| Crystal | Space group | Functional | V/N [Å3/atom] |
|---|---|---|---|
| CdHg2ZnS4 (cadmium mercury zinc sulfide) | C2, no. 5 | r2SCAN | 24.1 |
| Y2Co3RhB4C2 | C222 | SevenNet-0 (machine-learned potential) | 11.2 |
| Mg2Ni10As3P | C2, no. 5 | r2SCAN | 12.9 |
| Sr2Pd6Sn | C2/m | r2SCAN+rVV10 | 19.8 |